Compound, Symmetry, Functional, Result
Ac1 Cd1 I1 O6, No. 149, DFT (r2SCAN), ⟨q_Bader⟩(Cd) 1.35 e; ⟨q_Bader⟩(Ac) 2.43 e; ⟨q_Bader⟩(I) 3.65 e; ⟨q_Bader⟩(O) -1.24 e
Hf2 K2 Mn1 Se6, No. 12, r²SCAN+rVV10, magnetic moment per atom 0.0 μB per atom